Relaxed structures from a DFT study of amorphous Ru24Ta36N40; melt-quenched

They can include metastable forms, forms that only their symmetry keeps from distorting, and reference structures, such as a clean host or a free molecule. Many lattices were held, and may come from another functional. Learned potentials proposed many of the starting structures, and made any amorphous part.

A cell of the glass (56 N, 34 Ru and 50 Ta atoms), relaxed in PBEsol with its volume free:
140
Lattice="12.1377 0 0 0 12.1377 0 0 0 12.1377" pbc="T T T"
Ru 9.727 0.374 0.18
Ru 10.06 2.934 0.195
Ta 0.228 8.666 0.198
Ta 2.639 1.089 0.336
N 3.928 2.691 0.327
Ta 8.463 5.077 0.282
Ru 2.416 10.741 0.481
Ta 7.401 1.47 0.637
N 0.985 4.991 0.597
N 1.954 7.591 0.575
N 5.159 7.976 0.564
N 7.138 3.48 0.664
Ru 6.742 9.327 0.863
Ta 5.056 11.399 0.859
Ru 0.064 1.552 1.224
N 10.532 8.951 1.211
N 8.571 6.785 1.432
Ta 6.457 6.616 1.541
Ta 3.526 8.597 1.473
N 9.803 4.425 1.645
N 5.005 4.928 1.74
N 6.525 0.164 1.85
N 0.774 10.202 1.793
Ta 11.669 4.143 1.954
N 2.019 1.704 2.213
Ta 3.45 3.254 2.216
Ta 1.56 6.395 2.216
Ru 10.865 10.838 2.215
Ru 8.195 11.176 2.258
Ta 9.869 1.187 2.6
Ta 9.061 8.432 2.607
Ta 6.624 3.814 2.655
N 6.905 8.31 2.676
N 7.982 2.17 2.912
N 5.143 2.339 2.883
Ru 12.055 8.553 2.919
Ta 1.179 11.893 2.858
N 11.491 2.38 2.967
Ru 3.759 10.733 3.039
Ru 8.676 5.51 3.104
N 2.464 4.812 3.215
N 3.319 7.396 3.191
Ru 3.626 1.119 3.504
N 6.589 5.728 3.55
Ru 11.523 6.153 3.623
Ta 6.049 9.883 3.604
Ta 4.435 5.502 3.724
Ta 6.413 0.95 3.77
Ta 2.393 9.059 4.133
N 7.317 11.276 4.284
Ta 9.495 10.882 4.525
N 9.728 0.925 4.744
Ta 7.198 7.355 4.731
N 8.578 8.955 4.748
Ta 8.625 2.853 4.754
Ru 4.877 3.088 4.799
N 0.455 0.129 4.899
Ta 1.164 4.94 4.941
Ru 0.02 10.298 4.922
Ta 11.685 2.02 4.959
Ru 10.452 8.145 4.969
N 1.309 2.919 5.076
Ru 2.398 11.715 5.212
N 10.461 3.643 5.318
Ru 0.789 7.677 5.306
N 5.683 8.57 5.251
Ru 6.949 4.658 5.366
Ru 4.104 7.167 5.365
Ta 9.631 5.498 5.466
Ru 4.749 0.498 5.784
N 2.265 6.369 5.839
Ru 4.442 10.027 5.866
Ta 2.763 2.238 6.176
Ru 6.793 2.131 6.419
Ta 6.885 11.291 6.45
N 9.036 10.992 6.641
Ta 9.288 0.831 6.825
N 0.328 4.73 6.818
Ru 2.049 9.767 6.831
Ta 8.748 8.876 6.92
N 11.304 1.608 6.976
Ru 11.268 6.384 7.047
Ta 0.609 0.082 7.114
Ta 4.839 4.376 7.224
Ru 7.997 6.442 7.168
Ta 11.765 8.989 7.222
N 4.397 6.342 7.32
Ta 5.731 7.908 7.329
Ta 10.808 3.603 7.432
N 2.927 3.754 7.627
Ru 8.258 3.911 7.629
Ta 2.509 7.265 7.629
N 3.816 9.032 7.618
N 7.44 0.682 7.797
N 6.963 9.651 7.791
Ru 3.183 11.974 7.788
N 1.908 1.38 8.001
N 1.199 8.75 8.422
Ta 5.54 0.795 8.526
N 10.142 9.068 8.462
Ru 5.116 10.325 8.603
Ta 1.094 4.558 8.701
N 11.1 5.444 8.815
N 11.996 11.571 8.895
Ru 10.785 1.291 8.96
Ta 3.189 2.47 9.215
Ru 5.949 3.235 9.231
N 1.856 6.244 9.217
N 6.243 7.286 9.287
Ta 9.972 10.916 9.279
N 11.789 3.162 9.429
N 7.931 3.439 9.642
Ta 7.347 5.547 9.612
Ta 2.507 9.665 9.641
Ta 8.145 1.348 9.746
Ta 10.309 7.228 9.655
Ta 7.253 9.081 9.823
Ta 9.912 3.935 9.996
N 8.189 11.121 9.981
N 2.186 3.706 10.316
N 3.398 8.051 10.338
Ru 3.761 11.808 10.357
N 9.151 5.755 10.582
N 9.923 1.665 10.747
N 8.855 8.404 10.742
Ru 6.42 11.532 10.727
Ta 0.288 11.773 10.823
Ta 5.033 6.959 10.888
N 11.738 7.496 10.913
N 1.189 9.979 11.139
Ru 5.145 1.636 11.207
Ta 2.019 6.106 11.227
Ru 4.805 9.493 11.167
N 10.669 10.94 11.212
N 0.95 1.436 11.443
Ta 0.47 3.393 11.356
N 3.815 5.473 11.431
N 6.626 5.837 11.652
Ta 5.316 4.102 11.905
Ta 9.154 9.864 12.096

A cell of the glass (56 N, 34 Ru and 50 Ta atoms), relaxed in PBEsol with its volume free:
140
Lattice="12.1276 0 0 0 12.1276 0 0 0 12.1276" pbc="T T T"
Ru 8.411 6.579 0.089
Ta 3.511 10.409 0.052
Ta 6.764 10.892 0.119
Ru 3.868 6.948 0.166
N 6.04 7.074 0.204
Ta 10.691 1.561 0.317
N 7.633 4.647 0.261
Ta 2.815 1.79 0.51
Ta 0.055 4.207 0.698
Ru 11.78 10.917 0.723
Ru 1.014 7.079 0.83
N 8.901 8.309 0.834
Ru 9.276 11.394 0.753
Ta 7.83 1.71 0.964
Ta 10.903 8.657 1.016
N 4.11 8.856 1.248
N 3.877 3.301 1.287
Ru 5.268 0.548 1.555
Ru 10.637 5.856 1.623
Ta 2.883 5.025 1.681
N 6.571 9.796 1.923
N 6.462 2.805 2.006
N 1.735 1.242 2.071
N 11.46 2.346 2.076
Ta 5.744 7.801 2.062
Ta 7.279 4.703 2.237
N 2.738 10.927 2.223
N 1.247 4.055 2.345
N 11.761 7.403 2.388
Ta 2.761 7.892 2.496
Ta 8.388 9.049 2.597
Ru 7.549 11.671 2.648
Ru 9.749 0.999 2.723
N 9.104 5.209 2.731
Ta 4.727 10.472 2.745
Ta 0.825 11.639 2.827
Ta 10.092 3.46 3.137
N 6.046 6.026 3.098
Ru 10.356 10.629 3.054
Ta 4.776 2.885 3.189
Ru 3.255 0.452 3.347
Ta 0.499 5.754 3.419
N 2.552 6.047 3.493
Ru 7.57 2.179 3.647
Ta 1.032 2.417 3.678
Ta 0.007 8.8 3.861
N 8.985 7.756 3.974
Ru 2.348 9.936 3.992
N 3.078 2.337 4.154
Ru 5.753 0.468 4.309
Ta 4.299 5.735 4.407
Ru 6.767 9.994 4.545
Ta 9.613 5.952 4.589
Ta 6.971 7.251 4.571
Ru 4.523 8.486 4.6
N 0.459 0.596 4.655
Ru 8.458 12.055 4.882
N 4.99 3.949 4.992
Ru 2.049 7.431 4.997
N 9.812 3.99 5.193
Ru 11.794 4.253 5.332
N 7.719 5.528 5.436
Ta 11.291 11.272 5.529
N 1.368 3.23 5.609
Ta 6.936 3.712 5.571
Ta 9.595 2.012 5.722
N 5.295 6.977 5.708
Ta 9.397 8.803 5.709
N 11.463 9.065 5.764
Ta 4.563 10.751 5.879
Ru 1.797 11.584 5.881
Ta 3.97 2.251 6.108
N 2.888 5.895 6.102
Ru 11.521 6.996 6.136
N 9.326 10.817 6.199
N 5.126 0.565 6.29
N 10.88 0.861 6.69
Ta 0.592 1.635 6.69
Ru 6.188 8.519 6.72
Ta 1.196 9.169 6.887
Ru 7.47 10.652 6.872
Ta 1.7 4.657 7.021
Ru 8.409 6.769 6.962
N 2.542 1.058 7.06
N 5.79 2.877 7.076
Ta 6.928 1.091 7.188
N 8.36 2.891 7.156
Ta 3.87 7.396 7.229
N 3.002 10.333 7.157
Ta 9.727 4.58 7.287
N 11.698 5.261 7.38
N 3.295 3.486 7.678
Ru 9.606 11.914 7.824
N 4.562 5.804 8.15
N 2.101 7.871 8.271
Ru 0.036 11.042 8.311
N 0.641 2.8 8.397
Ta 2.415 11.75 8.444
Ta 5.217 4.049 8.59
Ru 6.23 6.798 8.694
Ru 7.954 8.873 8.669
Ta 0.328 6.857 8.759
Ru 10.465 9.156 8.916
Ta 5.338 10.323 8.872
N 1.534 5.155 9.101
N 4.736 8.314 9.145
N 6.935 1.479 9.267
Ta 8.773 2.33 9.282
N 6.916 4.947 9.35
Ru 7.406 11.553 9.324
N 4.183 11.894 9.296
N 10.244 1.083 9.373
N 9.602 4.327 9.41
N 10.552 7.219 9.353
Ta 11.738 4.207 9.467
Ta 2.525 3.295 9.601
Ta 8.703 6.35 9.622
Ta 0.165 1.378 9.909
N 4.497 2.785 10.035
Ta 2.964 7.945 10.132
Ta 10.28 11.349 10.331
Ta 5.266 0.989 10.365
N 2.44 9.811 10.564
N 1.943 1.719 10.735
Ta 6.282 8.265 10.678
Ta 0.437 9.458 10.691
N 0.865 7.461 10.803
N 8.397 11.166 11.045
Ru 1.735 5.447 11.107
N 5.242 10.032 11.147
N 11.446 3.055 11.205
Ta 6.162 5.373 11.208
Ru 11.132 6.584 11.169
Ru 8.779 9.179 11.186
N 11.85 0.15 11.433
N 8.86 2.228 11.412
Ru 4.04 4.234 11.504
Ta 9.481 4.237 11.536
N 6.397 0.758 12
N 3.878 0.278 12.062

A cell of the glass (56 N, 34 Ru and 50 Ta atoms), relaxed in PBEsol with its volume free:
140
Lattice="12.1856 0 0 0 12.1856 0 0 0 12.1856" pbc="T T T"
N 8.897 1.865 0.133
N 3.18 4.111 0.126
Ta 9.198 11.996 0.149
N 6.171 2.819 0.206
N 4.319 11.98 0.165
Ta 0.357 6.695 0.289
N 6.163 9.668 0.373
Ta 3.273 6.07 0.619
Ta 5.686 7.751 0.823
N 10.729 10.81 0.779
Ru 11.92 0.242 0.937
N 12.027 2.283 0.934
N 7.348 12.146 0.883
N 3.711 8.151 1.066
Ru 4.154 10.114 1.127
N 8.614 8.937 1.29
Ta 10.584 8.873 1.274
Ta 4.804 3.618 1.394
N 8.105 4.249 1.576
Ta 9.754 5.426 1.642
N 4.968 5.61 1.705
Ta 7.448 1.926 1.917
N 1.698 6.533 1.871
Ru 1.627 1.879 1.953
Ta 3.923 0.502 2.125
N 11.27 6.941 2.06
Ta 6.312 10.993 2.198
Ru 1.637 11.21 2.247
N 3.543 2.491 2.405
Ta 6.771 5.495 2.622
N 5.883 0.771 2.678
N 6.334 7.694 2.727
Ta 2.628 8.489 2.706
N 0.795 9.432 2.724
N 9.23 1.664 2.803
N 10.725 4.181 2.79
Ta 11.209 2.172 2.946
N 6.179 3.481 2.905
N 1.312 3.63 2.9
Ta 0.321 5.236 2.942
N 11.876 12.088 2.92
N 8.585 6.435 3.049
Ta 8.272 8.473 3.212
N 10.228 9.148 3.376
Ta 11.99 7.96 3.71
N 7.285 10.193 3.73
Ru 3.882 10.866 3.887
Ta 5.296 8.825 4.129
N 3.737 7.563 4.188
Ta 11.244 10.709 4.198
Ta 1.208 0.545 4.298
Ta 2.68 2.837 4.291
Ru 8.297 1.856 4.54
N 6.518 5.563 4.601
N 0.779 6.318 4.59
Ta 5.402 0.637 4.712
Ru 1.481 10.039 4.717
N 12.058 2.086 4.812
N 4.602 2.502 4.843
Ru 10.194 4.117 4.785
Ta 6.326 3.517 4.955
Ta 8.557 5.932 5.121
Ta 8.087 11.513 5.178
Ru 9.921 8.315 5.312
N 10.17 11.85 5.461
Ta 2.227 7.483 5.556
N 2.54 1.379 5.805
Ru 10.481 1.652 5.937
N 2.145 3.806 6.058
Ta 11.41 6.272 6.099
N 5.691 8.755 6.063
Ta 5.481 6.296 6.271
Ta 2.948 11.602 6.322
Ru 5.786 10.854 6.422
N 2.247 9.454 6.494
N 4.996 4.37 6.618
Ru 0.188 8.872 6.636
Ru 12.053 11.716 6.602
Ru 6.781 1.387 6.816
Ta 0.835 2.107 6.839
Ru 8.546 3.379 6.756
N 7.449 6.727 6.824
Ta 7.702 8.771 6.822
Ta 3.936 2.62 6.884
N 3.661 6.923 6.906
Ru 9.853 10.362 6.893
N 0.956 6.927 7.175
Ru 10.891 4.154 7.308
Ta 1.446 4.916 7.575
Ta 4.217 8.907 7.62
N 1.432 0.21 7.733
Ru 7.983 11.65 7.849
Ru 10.27 7.963 7.923
N 3.897 10.973 8.026
Ta 6.474 3.934 8.086
Ru 10.461 1.57 8.348
Ta 8.767 5.967 8.268
Ru 3.872 5.407 8.414
Ta 5.25 0.265 8.59
Ru 6.319 7.088 8.567
Ta 1.73 10.406 8.566
N 4.034 1.808 8.86
Ru 11.431 9.991 8.857
Ta 0.657 7.678 9.049
N 2.513 8.596 9.009
Ru 6.376 9.956 9.109
Ru 8.841 9.616 9.228
Ta 7.957 1.585 9.261
Ru 2.537 3.009 9.263
Ru 12.119 3.37 9.383
Ru 11.154 5.801 9.41
N 5.108 8.483 9.419
Ta 0.662 0.797 9.53
Ru 9.427 3.736 9.502
N 5.026 4.346 9.641
Ru 9.909 11.889 9.883
N 7.314 3.598 9.98
Ta 3.609 7.249 10.03
Ru 1.557 5.272 10.186
N 6.269 0.925 10.291
Ta 6.431 5.673 10.54
N 1.689 11.119 10.475
Ta 5.153 2.615 10.55
Ru 10.546 8.158 10.601
N 2.123 1.683 10.8
Ru 9.03 6.098 11.022
N 8.34 10.738 10.972
N 11.553 0.329 11.052
N 2 6.924 11.283
Ta 12.03 10.449 11.25
Ta 6.328 11.259 11.255
Ta 10.714 2.155 11.423
N 4.829 6.585 11.488
Ru 11.241 4.675 11.577
Ta 8.12 8.646 11.582
Ta 2.372 0.064 11.934
Ta 1.419 3.21 11.894
Ta 8.151 3.637 11.866
N 12.026 8.572 12.001
N 7.334 6.804 12.081
